Calculated properties

1. CaMo (space group Cmcm): r²SCAN E_f 0.1 eV/atom
2. dinickel germanide (Ni2Ge) (space group No. 194), no spin: r²SCAN E_f -0.2 eV/atom [lab value: Ni2Ge (Pnma): formation enthalpy = -111 kJ/mol]
3. Ni3HfO5 (space group No. 8): r2SCAN+U E_f -2.0 eV/atom
4. Th3IrH4O4 (space group No. 38): r²SCAN E_f -2.3 eV/atom
5. Ti8Co2CuC8 (space group No. 67): r²SCAN E_f -0.8 eV/atom
6. Cu2SnO5 (space group No. 14): r2SCAN+rVV10 E_f -1.1 eV/atom
7. SrW5Ge3 (space group No. 51): r²SCAN E_f -0.1 eV/atom
8. Bi2Mg2O5 (space group No. 62), no spin: r2SCAN+U+rVV10 E_f -2.0 eV/atom
9. lithium fluoride (LiF) (space group No. 225): r2SCAN+rVV10 E_f -3.2 eV/atom [lab value: formation enthalpy = -616 kJ/mol, or -3.192 eV/atom (298 K)]
10. CuBi (space group No. 147): optB86b-vdW E_f 0.1 eV/atom
11. VMnC (space group P21212): r²SCAN E_f -0.3 eV/atom
12. CsK2Si2NH4F20 (space group No. 1): r²SCAN E_f -2.3 eV/atom